First-principles data

the gas-phase ligand exchange RuCl4 + SiH3N(CH3)2 → Ru(N(CH3)2)Cl3 + SiH3Cl / ωB97X-D3(BJ) (remark: a ground state's spin is unsure) / S(products) − S(reactants) at 298 K and 1 bar -3.6 J/(mol K) / zero-point energy difference (products minus reactants) 0.7 kJ mol⁻¹
HF₂⁻-induced splitting of Si(CH₃)(OH)₂-NHSiH₃ (SiCN model cluster) at its Si–N bond under aqueous conditions, with 3 extra explicit water molecules and 1 M etchant, via an associative route / ωB97M-V/C-PCM//B3LYP-D4 (remark: this method missed its lab check; ωB97M-V's Si-N barriers are far below those from measured etch rates) / overall free-energy barrier ΔG‡ (25 °C, largest climb from the reactants or any earlier minimum) 75.9 kJ mol⁻¹ / common logarithm of the transition-state theory (TST) rate per bond per second in 1 molar etchant at 25 °C -0.5
Si₃N₄ (amorphous), one Kr atom / rev-vdW-DF2 on r2SCAN+rVV10 geometries (remark: not checked against measurements; a learned potential made the glass) / median lowest-site insertion energy E_ins (5 cells, free-gas reference, negative = bound) 1.88 eV
Pca2₁ ZrO₂ with 6.25% K on cation sites, compensated by vacancies on 4.69% of O sites, stress-free, Zr₃₀K₂O₆₁ SQS supercell, one configuration / r2SCAN+rVV10 (remark: not checked against measurements; a more distorted form of the stress-free polar phase is lower) / lattice parameter a 5.288 Å / lattice constant b 5.047 Å / c-axis lattice parameter 5.140 Å